| formula | space group | case | functional | remark | result |
|---|---|---|---|---|---|
| alpha-Al2O3 | R-3c | La incorporated on the Al sublattice complexed with C incorporated on the Al sublattice, charge 0, spin 1/2, about C1 symmetry, nucleus: La with 10 O at 2.11 to 2.97 Å, part of the defect, 3.17 Å from the atom with the most spin | r2SCAN on HSE06 geometries | the isotropic part lacks core polarization | isotropic ¹³⁹La hyperfine coupling a 2.87 MHz; axial ¹³⁹La hyperfine coupling b (A∥ = a + 2b) 1.50 MHz |
| amorphous phase of GeSe | - | reaction Ge-Se + CH3OH → Ge-OCH3 + H-Se of one molecule with one Ge-Se bond, lowest value found among bonds of this type | r2SCAN on r2SCAN+rVV10 geometries | the same calculation in r2SCAN+rVV10 missed its lab check on reaction energies; a learned potential made the glass | reaction energy (from the free gas and the empty glass, negative if favourable) 0.81 eV |